r2SCAN+rVV10 predicts that PdBrCl (space group P21/c) has an enthalpy of formation of -0.5 eV atom⁻¹.

r2SCAN+U+rVV10 predicts that stibivanite (VSb2O5) (space group C2/c) has an enthalpy of formation of -1.9 eV atom⁻¹.

r2SCAN gives NbAl3 (space group Pm-3m) an enthalpy of formation of -0.3 eV atom⁻¹. When NbAl3 (I4/mmm) is measured, the formation enthalpy is -28.4 kcal/mol (298 K).

r2SCAN predicts that V4MoC5 (space group I4/m) has an enthalpy of formation of -0.4 eV atom⁻¹.